revPBE gives Co6FePt in Fm-3m, No. 225 a density of states within about 0.4 eV of the Fermi level of 1.068 states/eV per atom, a spin polarisation near the Fermi level of -58.46 % and a largest spin moment on one atom of 2.782 μB.

PBE predicts that a neutral carbon vacancy (next to 6 Ti) in Ti2ZrC3 in P-3m1, No. 164 (supercell size: 24 atoms) has a density of states within about 0.4 eV of the Fermi level of 0.254 states/eV per atom.

PBEsol predicts that Nb2W3Mo2 in R3m has a density of states within about 0.4 eV of the Fermi level of 0.469 states/eV per atom.

rSCAN predicts that carbon incorporated on the nitrogen sublattice in Ti3N2 in R-3c, No. 167 (25% C doping) has a density of states within about 0.4 eV of the Fermi level of 0.571 states/eV per atom.

PBEsol predicts that BiNb6Sb in Pm-3, No. 200 has a density of states within about 0.4 eV of the Fermi level of 0.685 states/eV per atom.

PBE predicts that a neutral carbon interstitial defect in RuWN2 in P3m1, No. 156 (supercell size: 32 atoms) has a density of states within about 0.4 eV of the Fermi level of 0.477 states/eV per atom.

PBE predicts that a neutral Ag vacancy in Ag in Fm-3m (27-atom cell) (remark: doubtful: the k-mesh, or the interpolation on it, may be too coarse) has a density of states within about 0.4 eV of the Fermi level of 0.333 states/eV per atom.

r2SCAN gives antimony incorporated on the sulfur sublattice in Cd3SSe2 in P-3m1, No. 164 (substituted fraction x = 1/4) (remark: doubtful: the average over energy may be far from the value at the Fermi level itself, and can even change the other way) a density of states within about 0.4 eV of the Fermi level of 0.240 states/eV per atom.

LDA predicts that WNbCN in Pmm2, No. 25 has a density of states within about 0.4 eV of the Fermi level of 0.128 states/eV per atom.

r2SCAN predicts that Sn3SiGe4 in P-43m (remark: doubtful) has a density of states within about 0.4 eV of the Fermi level of 0.029 states/eV per atom.

PBEsol predicts that Hf2CN in R-3m, No. 166 has a density of states within about 0.4 eV of the Fermi level of 0.221 states/eV per atom.

LDA gives a neutral S vacancy (site 1 of 2) in Pt3S2Se4 in P3m1 (36-atom cell) a density of states within about 0.4 eV of the Fermi level of 0.267 states/eV per atom.

PBE predicts that W substituting for Zr in AlZr in P-6m2 (1 in 18) has a density of states within about 0.4 eV of the Fermi level of 0.976 states/eV per atom.

GFN1-xTB (tight binding) predicts that Cl substituting for S (next to 1 Nb and 2 W) in a sheet of NbW2S6 (1 in 30) has a density of states within about 0.4 eV of the Fermi level of 0.493 states/eV per atom.

PBEsol gives NbTaN in Cm, No. 8 (remark: doubtful: the average over energy may be far from the value at the Fermi level itself, and can even change the other way) a density of states within about 0.4 eV of the Fermi level of 0.386 states/eV per atom.

PBE gives Ge substituting for Tl in LiCa2Tl in Fm-3m (1 in 8) a density of states within about 0.4 eV of the Fermi level of 0.485 states/eV per atom.

LAK gives FeSc3Y3Sb2 in Amm2, No. 38 a density of states within about 0.4 eV of the Fermi level of 0.867 states/eV per atom.

WC gives a neutral platinum vacancy (site 1 of 3) in PdPt3Si4 in Pm, No. 6 (supercell size: 32 atoms) a density of states within about 0.4 eV of the Fermi level of 0.256 states/eV per atom.

r2SCAN gives a neutral indium vacancy in In2Au4Rb in I4/mcm, No. 140 (supercell size: 28 atoms) a density of states within about 0.4 eV of the Fermi level of 0.301 states/eV per atom.

PBE gives manganese incorporated on the nickel sublattice (next to 1 Bi, 2 In, 6 Ni and 2 Sb) in BiIn2Ni6Sb in Pmm2, No. 25 (16.7% Mn doping) a density of states within about 0.4 eV of the Fermi level of 0.689 states/eV per atom, a spin polarisation near the Fermi level of -15.46 %, a net spin moment of the cell of 3.127 μB and a largest spin moment on one atom of 2.510 μB.

r2SCAN predicts that Al2MnSc5C2 in I4/mmm, No. 139 has a density of states within about 0.4 eV of the Fermi level of 0.335 states/eV per atom, a spin polarisation near the Fermi level of 16.85 % and a largest spin moment on one atom of 3.692 μB.

PBE gives a neutral carbon vacancy in NbTi2CN2 in P3m1, No. 156 (supercell size: 24 atoms) a density of states within about 0.4 eV of the Fermi level of 0.437 states/eV per atom.

LDA gives a neutral Br vacancy (site 3 of 3) in SbOBr3 in C2/m (30-atom cell) (remark: doubtful: the average over energy may be far from the value at the Fermi level itself, and can even change the other way) a density of states within about 0.4 eV of the Fermi level of 0.370 states/eV per atom.

PBE predicts that AlTaTi2C2 in P63mc, No. 186 has a density of states within about 0.4 eV of the Fermi level of 0.323 states/eV per atom.

PBEsol predicts that NiHf4P in P4/mcc, No. 124 has a density of states within about 0.4 eV of the Fermi level of 0.814 states/eV per atom.

vdW-DF-cx predicts that iodine incorporated on the sulfur sublattice in ordered HfS0.5SeTe0.5 in P3m1, No. 156 (substituted fraction x = 1/4) (remark: doubtful) has a density of states within about 0.4 eV of the Fermi level of 0.243 states/eV per atom.

r2SCAN gives manganese incorporated on the silicon sublattice in ordered Sn0.5Si0.125Ge0.375 in P3m1, No. 156 (+3% biaxial strain in the (0001) plane (indexed on the ordered cell), 1 in 4) a density of states within about 0.4 eV of the Fermi level of 0.190 states/eV per atom, a spin polarisation near the Fermi level of 14.56 %, a net spin moment of the cell of 3.878 μB and a largest spin moment on one atom of 3.891 μB.

PBEsol predicts that a neutral iron vacancy in copper iron diselenide in P-42m, No. 111 (supercell size: 32 atoms) has a density of states within about 0.4 eV of the Fermi level of 0.492 states/eV per atom, a spin polarisation near the Fermi level of 15.85 %, a net spin moment of the cell of 2.4 μB and a largest spin moment on one atom of 2.789 μB.

PBEsol gives a neutral carbon vacancy (site 1 of 2) in Hf4C3N in R-3m, No. 166 (supercell size: 32 atoms) a density of states within about 0.4 eV of the Fermi level of 0.204 states/eV per atom.

PBEsol gives carbon incorporated on the boron sublattice in CoFeB in Ima2, No. 46 (25% C doping) a density of states within about 0.4 eV of the Fermi level of 0.847 states/eV per atom, a spin polarisation near the Fermi level of -33.47 %, a net spin moment of the cell of 11.27 μB and a largest spin moment on one atom of 1.835 μB.

PBEsol predicts that NbTiC2 in P4/mmm, No. 123 (remark: doubtful) has a density of states within about 0.4 eV of the Fermi level of 0.317 states/eV per atom and an energy of mixing from TiC and NbC in the Fm-3m structure of -24.09 meV/atom.

LDA gives hcp Sc in P63/mmc a density of states within about 0.4 eV of the Fermi level of 1.712 states/eV per atom.